{"compound": "ordered PtTe0.5Se1.5", "space_group": "C2/m", "method": "r2SCAN+rVV10", "electron effective mass parallel to the layers [m0]": 0.39, "DOS effective mass m_d* of the conduction band [m0]": 1.1, "conduction band effective density of states N_c at 300 K [cm⁻³]": 2.9e+19, "CB1–CB2 separation [eV]": 0.37, "hole eff. mass [m0]": 0.85, "in-plane effective mass of holes [m0]": 0.82}
{"compound": "Sc3PdPt2Ga3", "space_group": "P-62m", "method": "DFT-r2SCAN", "absorptive part of the interband relative permittivity at 3 eV": 15, "absorptive part of the interband relative permittivity at 5 eV": 8.8}
{"compound": "Ag2SiF7", "space_group": "C2/c", "method": "r2SCAN+rVV10", "bulk modulus K [GPa]": 57}
{"compound": "NaTl3Ga2I6", "space_group": "C2/m", "method": "r2SCAN+rVV10", "avg. Bader charge (Na) [e]": 0.87, "avg. Bader charge (Tl) [e]": 0.58, "avg. Bader charge (Ga) [e]": 0.56, "avg. Bader charge (I) [e]": -0.62}
{"compound": "Y2PdSn6", "space_group": "Cmmm", "method": "DFT-r2SCAN", "Y 4d projected DOS at the Fermi level (states/eV per Y atom)": 0.44, "Pd 4d projected DOS at the Fermi level (states/eV per Pd atom)": 0.099, "Sn 5s projected DOS at the Fermi level (states/eV per Sn atom)": 0.033, "Sn 5p projected DOS at the Fermi level (states/eV per Sn atom)": 0.25}
{"compound": "CsLiCuBr4", "space_group": "P-1", "method": "r2SCAN+rVV10 shifted to the HSE06 gap", "static index of refraction (electronic only)": 1.88, "high-frequency relative permittivity": 3.55, "optical constant n at 589 nm": 2.23, "static electronic birefringence": 0.079, "birefringence Δn at 589 nm": 0.189, "absorption threshold for vertical transitions at α = 1 μm⁻¹ [eV]": 2.14}
{"compound": "La3MnGaSe7", "space_group": "P63", "method": "r2SCAN+rVV10", "separation of the two highest valence bands in the VBM spin channel [eV]": 0.00}
{"compound": "Rb3YSb2O6", "space_group": "P-3m1", "method": "DFT-r2SCAN", "theoretical smallest valence-to-conduction band separation at the same k-point [eV]": 3.52, "theoretical E_g (with SOC) [eV]": 3.22}
{"compound": "ordered Ba0.75Ca0.25Pt2", "space_group": "R3m", "method": "DFT-r2SCAN", "Ba 5d projected DOS at the Fermi level (states/eV per Ba atom)": 0.32, "Ca 3d projected DOS at the Fermi level (states/eV per Ca atom)": 0.15, "Pt 5d projected DOS at the Fermi level (states/eV per Pt atom)": 0.47}
{"compound": "Mg2RuGa3", "space_group": "P63/mmc", "method": "DFT-r2SCAN", "n(Ru 4d) per atom summed over filled states": 7.7, "occupied Ru 4d band centre relative to E_F [eV]": -2.18, "n(Ga 4s) per atom summed over filled states": 1.1, "occupied Ga 4s band centre relative to E_F [eV]": -6.91, "n(Ga 4p) per atom summed over filled states": 2.6, "occupied Ga 4p band centre relative to E_F [eV]": -3.85}
{"compound": "Zr2FeIr2CuAl2", "space_group": "P-4m2", "method": "DFT-r2SCAN", "DOS at the Fermi level [per eV per atom]": 0.53}
{"compound": "PtAgZn2", "space_group": "Fm-3m", "method": "DFT-r2SCAN", "bulk modulus K [GPa]": 150}
{"compound": "Hf2Nb4Al3C3", "space_group": "C2/c", "method": "DFT-r2SCAN", "n(Hf 5d) per atom summed over filled states": 3.0, "occupied Hf 5d band centre relative to E_F [eV]": -2.87, "n(Nb 4d) per atom summed over filled states": 4.1, "occupied Nb 4d band centre relative to E_F [eV]": -3.06, "n(Al 3p) per atom summed over filled states": 2.2, "occupied Al 3p band centre relative to E_F [eV]": -2.84}
{"compound": "BaYPd2Ga2", "space_group": "P-3m1", "method": "DFT-r2SCAN", "absorptive part of the interband relative permittivity at 0.5 eV": 70, "absorptive part of the interband relative permittivity at 0.75 eV": 38, "absorptive part of the interband relative permittivity at 1 eV": 24, "absorptive part of the interband relative permittivity at 1.25 eV": 15, "absorptive part of the interband relative permittivity at 1.5 eV": 15, "absorptive part of the interband relative permittivity at 2 eV": 8.9}
{"compound": "C10H12MnN2O8S2", "space_group": "P21/c", "method": "DFT-HSE06", "theoretical smallest valence-to-conduction band separation at the same k-point [eV]": 3.91}
{"compound": "Hf2VAl", "space_group": "P4/mmm", "method": "DFT-r2SCAN", "absorptive part of the interband relative permittivity at 0.5 eV": 36, "absorptive part of the interband relative permittivity at 0.75 eV": 31, "absorptive part of the interband relative permittivity at 1 eV": 22, "absorptive part of the interband relative permittivity at 1.25 eV": 21, "absorptive part of the interband relative permittivity at 1.5 eV": 23, "absorptive part of the interband relative permittivity at 2 eV": 22}